Calculated properties

crystal & case & theory & remark & length of the Al atom's shortest bond, to O [Å] & Bader charge of the Al atom [e] \\
\hline
Ti site occupied by Al in a stack of amorphous HfO$_{2}$ between two TiN(111) contacts with an extra 5.2 O per nm² & in the interfacial atomic layer of the electrode at interface 1, 3 N and 3 O nearest neighbours, areal density 8.6×10¹³ cm⁻² & r2SCAN meta-GGA & one site in one model & 1.92 & 2.57 \\